Task: estimate the rigid-ion Morse (force field) result for polar orthorhombic zirconium dioxide (+0.5% equibiaxial strain in (010)).
Answer: total energy per atom referenced to zero strain 0.935 meV atom⁻¹ and avg. in-plane stress (+ = tension) 2.607 GPa